First-principles data

NbO (Pm-3m), Ag substituting for Nb, 1 in 12 by PET-OMat-S (machine-learned potential) → ΔE_sub 2.9 eV
Zr6RhAl2 (P-62m), Hg-for-Al substitution, 1-in-6 replacement by DFT-r2SCAN → cell length a 8.022 angstrom, c-axis lattice parameter 3.362 angstrom, average bond length at the dopant site (11 nearest neighbors) 3.097 angstrom, atomic volume change ΔΩ/Ω0 0.602 %
Ba2ZrGeO6 (Fm-3m), neutral missing Ge atom, periodic cell with 40 atoms by r²SCAN+D3(BJ)-ATM (remark: doubtful: the moment doesn't fit the electron count, so bands are partly filled on this k-mesh) → total spin magnetic moment of the cell 3.333 μB, maximum site-projected spin moment 0.481 μB
AgHg2GaSe4 (I-42m) by DFT-r2SCAN → elastic constant C44 22.19 GPa, VRH Poisson's ratio 0.367, longitudinal acoustic velocity (polycrystalline average) 3.304 km/s, S-wave velocity of the polycrystalline material 1.514 km/s, Debye temperature from elastic wave velocities 168.9 K
Y2PdGe(010) surface (Amm2), 5.8-Å-thick slab by DFT-PBEsol → E_surf 1.5 J/m2
Y3AgAl3Ge2(10-10) surface (P-62m), 6.0-Å-thick slab by DFT-HSE06 (remark: doubtful: it includes the strain energy of another functional's geometry) → E_surf 1.1 J/m2
Sr2CaPt4Ga3 (P-4m2) by r²SCAN-L → N(E) within ~0.4 eV of EF 0.489 states/eV per atom
MnCoFePt5Pd2Ni2 (Pm) by DFT-PBEsol → N(E) within ~0.4 eV of EF 1.223 states/eV per atom, spin polarization near EF -27.13 %, maximum site-projected spin moment 3.106 μB, ΔH_mix relative to MnCoFe6Pd2Ni2 (Pm) and MnCoPt6Pd2Ni2 (Pm) 20.57 meV per atom
ScZr2Ni2(100) surface (P4/mbm), 3.6-Å-thick slab by MACE-MPA-0 (machine-learned potential) → E_surf 1.7 J/m2
Cs2NaAlF6 (Fm-3m), neutral missing F atom, periodic cell with 40 atoms by DFT-HSE06 → calculated widest band gap in the vicinity of the Fermi level 6.394 eV, calculated energy separation between the highest filled and lowest empty states 1.802 eV, total spin magnetic moment of the cell 1 μB, maximum site-projected spin moment 0.055 μB
Hf2TaAu(110) surface (P4/mmm), 11.8-Å-thick slab by DFT-HSE06 → N(E) within ~0.2 eV of EF 0.560 states/eV per atom
HfPt6Cu (P4/mmm), Zn-for-Cu substitution, 1-in-4 replacement by DFT-r2SCAN → ΔE_sub -1.1 eV
YRhAu2 (P4/mmm), Lu-for-Y substitution, 1-in-8 replacement by DFT-HSE06 → ΔE_sub -0.1 eV
BeCdZn2S4 (R3m), neutral Cu interstitial, 32-site supercell, all Δμ = 0 relative to the elemental phases by r²SCAN+rVV10 → defect formation energy 2.8 eV
Fe6CoNi3 (P4mm), Ag-for-Fe substitution (site 1 of 6), with 16.7% silver by DFT-HSE06 → total spin magnetic moment of the cell 19.83 μB, maximum site-projected spin moment 3.421 μB
In3GaAl2As6 (Cm) by GW (G0W0@r²SCAN) → calculated VBM–CBM gap 1.3 eV